Simulation summary

Task: estimate the G0W0@ωB97X-D3(BJ)//ωB97X-D3(BJ) result for gaseous Ni(CO)4 (name: tetracarbonylnickel) (remark: not checked against measurements).
Answer: EB of occupied level 1 (numbered from the HOMO, degenerate levels grouped) 8.6 eV, EB of occupied level 2 (numbered from the HOMO, degenerate levels grouped) 9.5 eV, EB of occupied level 3 (numbered from the HOMO, degenerate levels grouped) 15.0 eV, EB of occupied level 4 (numbered from the HOMO, degenerate levels grouped) 16.3 eV, EB of occupied level 5 (numbered from the HOMO, degenerate levels grouped) 16.8 eV and EB of occupied level 6 (numbered from the HOMO, degenerate levels grouped) 19.2 eV

Q: What does G0W0@ωB97X-D3(BJ)//ωB97X-D3(BJ) give for gaseous SiH2(PMe3) (name: dihydrido(trimethylphosphine)silicon)?
A: The EB of occupied level 1 (numbered from the HOMO, degenerate levels grouped) is 7.4 eV, the EB of occupied level 2 (numbered from the HOMO, degenerate levels grouped) is 10.2 eV, the EB of occupied level 3 (numbered from the HOMO, degenerate levels grouped) is 10.6 eV, the EB of occupied level 4 (numbered from the HOMO, degenerate levels grouped) is 12.7 eV, the EB of occupied level 5 (numbered from the HOMO, degenerate levels grouped) is 14.4 eV and the EB of occupied level 6 (numbered from the HOMO, degenerate levels grouped) is 14.9 eV.

Task: estimate the G0W0@ωB97X-D3(BJ)//ωB97X-D3(BJ) result for gaseous WF6(SMe2) (name: (dimethyl sulfide)hexafluorotungsten) (remark: not checked against measurements).
Answer: EB of occupied level 1 (numbered from the HOMO, degenerate levels grouped) 10.8 eV, EB of occupied level 2 (numbered from the HOMO, degenerate levels grouped) 12.7 eV, EB of occupied level 3 (numbered from the HOMO, degenerate levels grouped) 13.6 eV, EB of occupied level 4 (numbered from the HOMO, degenerate levels grouped) 14.0 eV, EB of occupied level 5 (numbered from the HOMO, degenerate levels grouped) 14.1 eV and EB of occupied level 6 (numbered from the HOMO, degenerate levels grouped) 14.5 eV

Q: What does G0W0@ωB97X-D3(BJ)//ωB97X-D3(BJ) give for gaseous BH2(SiH3) (name: (silyl)borane)?
A: The EB of occupied level 1 (numbered from the HOMO, degenerate levels grouped) is 11.1 eV, the EB of occupied level 2 (numbered from the HOMO, degenerate levels grouped) is 12.3 eV, the EB of occupied level 3 (numbered from the HOMO, degenerate levels grouped) is 12.7 eV, the EB of occupied level 4 (numbered from the HOMO, degenerate levels grouped) is 13.5 eV, the EB of occupied level 5 (numbered from the HOMO, degenerate levels grouped) is 16.8 eV and the EB of occupied level 6 (numbered from the HOMO, degenerate levels grouped) is 18.7 eV.

Q: What does G0W0@ωB97X-D3(BJ)//ωB97X-D3(BJ) give for gaseous AlH2(OMe) (name: dihydrido(methoxo)aluminium)?
A: The EB of occupied level 1 (numbered from the HOMO, degenerate levels grouped) is 11.0 eV.

Task: estimate the G0W0@ωB97X-D3(BJ)//ωB97X-D3(BJ) result for gaseous α-terpinene (name: 1-isopropyl-4-methyl-1,3-cyclohexadiene).
Answer: EB of occupied level 1 (numbered from the HOMO, degenerate levels grouped) 7.8 eV, EB of occupied level 2 (numbered from the HOMO, degenerate levels grouped) 10.5 eV, EB of occupied level 3 (numbered from the HOMO, degenerate levels grouped) 10.9 eV, EB of occupied level 4 (numbered from the HOMO, degenerate levels grouped) 11.3 eV, EB of occupied level 5 (numbered from the HOMO, degenerate levels grouped) 11.9 eV and EB of occupied level 6 (numbered from the HOMO, degenerate levels grouped) 12.2 eV

Q: What does G0W0@ωB97X-D3(BJ)//ωB97X-D3(BJ) give for gaseous RhCl(CO)3 (name: tricarbonylchlororhodium) (remark: not checked against measurements)?
A: The EB of occupied level 1 (numbered from the HOMO, degenerate levels grouped) is 9.2 eV, the EB of occupied level 2 (numbered from the HOMO, degenerate levels grouped) is 9.5 eV, the EB of occupied level 3 (numbered from the HOMO, degenerate levels grouped) is 9.9 eV, the EB of occupied level 4 (numbered from the HOMO, degenerate levels grouped) is 10.4 eV, the EB of occupied level 5 (numbered from the HOMO, degenerate levels grouped) is 11.2 eV and the EB of occupied level 6 (numbered from the HOMO, degenerate levels grouped) is 11.6 eV.

Q: What does G0W0@ωB97X-D3(BJ)//ωB97X-D3(BJ) give for gaseous CI4 (name: tetraiodomethane)?
A: The EB of occupied level 1 (numbered from the HOMO, degenerate levels grouped) is 9.3 eV, the EB of occupied level 2 (numbered from the HOMO, degenerate levels grouped) is 10.0 eV, the EB of occupied level 3 (numbered from the HOMO, degenerate levels grouped) is 10.9 eV, the EB of occupied level 4 (numbered from the HOMO, degenerate levels grouped) is 13.8 eV and the EB of occupied level 5 (numbered from the HOMO, degenerate levels grouped) is 18.0 eV.

Task: estimate the G0W0@ωB97X-D3(BJ)//ωB97X-D3(BJ) result for gaseous BH(OH) (name: hydrido(hydroxo)boron) (remark: not checked against measurements).
Answer: EB of occupied level 1 (numbered from the HOMO, degenerate levels grouped) 8.5 eV, EB of occupied level 2 (numbered from the HOMO, degenerate levels grouped) 14.2 eV, EB of occupied level 3 (numbered from the HOMO, degenerate levels grouped) 14.5 eV, EB of occupied level 4 (numbered from the HOMO, degenerate levels grouped) 15.1 eV, EB of occupied level 5 (numbered from the HOMO, degenerate levels grouped) 15.2 eV and EB of occupied level 6 (numbered from the HOMO, degenerate levels grouped) 15.8 eV

Task: estimate the G0W0@ωB97X-D3(BJ)//ωB97X-D3(BJ) result for gaseous WCl2(OH) (name: dichloro(hydroxo)tungsten) (remark: not checked against measurements).
Answer: EB of occupied level 1 (numbered from the HOMO, degenerate levels grouped) 8.3 eV, EB of occupied level 2 (numbered from the HOMO, degenerate levels grouped) 8.4 eV, EB of occupied level 3 (numbered from the HOMO, degenerate levels grouped) 9.4 eV, EB of occupied level 4 (numbered from the HOMO, degenerate levels grouped) 11.9 eV, EB of occupied level 5 (numbered from the HOMO, degenerate levels grouped) 12.1 eV and EB of occupied level 6 (numbered from the HOMO, degenerate levels grouped) 12.4 eV

Task: estimate the G0W0@ωB97X-D3(BJ)//ωB97X-D3(BJ) result for gaseous Co(OH)2 (name: dihydroxocobalt) (remark: not checked against measurements).
Answer: EB of occupied level 1 (numbered from the HOMO, degenerate levels grouped) 9.8 eV, EB of occupied level 2 (numbered from the HOMO, degenerate levels grouped) 10.7 eV, EB of occupied level 3 (numbered from the HOMO, degenerate levels grouped) 11.0 eV, EB of occupied level 4 (numbered from the HOMO, degenerate levels grouped) 11.2 eV, EB of occupied level 5 (numbered from the HOMO, degenerate levels grouped) 11.5 eV and EB of occupied level 6 (numbered from the HOMO, degenerate levels grouped) 11.6 eV

Q: What does G0W0@ωB97X-D3(BJ)//ωB97X-D3(BJ) give for gaseous PtBr(CO)2 (name: bromodicarbonylplatinum) (remark: not checked against measurements)?
A: The EB of occupied level 1 (numbered from the HOMO, degenerate levels grouped) is 8.5 eV, the EB of occupied level 2 (numbered from the HOMO, degenerate levels grouped) is 9.6 eV, the EB of occupied level 3 (numbered from the HOMO, degenerate levels grouped) is 10.1 eV, the EB of occupied level 4 (numbered from the HOMO, degenerate levels grouped) is 10.4 eV, the EB of occupied level 5 (numbered from the HOMO, degenerate levels grouped) is 10.6 eV and the EB of occupied level 6 (numbered from the HOMO, degenerate levels grouped) is 10.9 eV.